* (101) surface of α-cristobalite SiO2 with 4.9 Q³ silanols per nm², reaction Sn-O-H* + ZnEt2 → Sn-O-ZnEt* + C2H6 (next cycle's ligand exchange; following O-H* + SnCl4 → O-SnCl3* + HCl and then O-SnCl3* + H2O → O-SnCl2(OH)* + HCl and then O-SnCl2(OH)* + H2O → O-SnCl(OH)2* + HCl and then O-SnCl(OH)2* + H2O → O-Sn(OH)3* + HCl; the grafted Sn is bonded to one O and one OH of the surface), 1.63 nm² cell: r2SCAN+rVV10 (remark: the starting surface has a lower form) highest occupied level of the slab relative to the vacuum level after the reaction and removal of any gaseous product -6.42 eV, E_LUMO of the reacted slab vs. vacuum (any gas-phase product removed) -2.73 eV, change in slab dipole per cell along the outward normal from before to after the step, once any volatile product has left 0.15 e Å
* m-HfO2, complex of a Nb dopant on a Hf site and an Y dopant on a Hf site, charge +1, spin 1/2, about C1 symmetry, nucleus: O with 2 Hf at 2.14 to 2.16 Å and 1 Y at 2.37 Å, with the most spin: PBEsol on HSE06 geometries isotropic hyperfine interaction with the oxygen-17 nucleus -16.9 MHz, A_dip(¹⁷O) (A∥ = A_iso + 2A_dip) -68.0 MHz, ¹⁷O nuclear quadrupole coupling e²Qq/h -7.62 MHz, local spin population from Voronoi analysis 0.467 electrons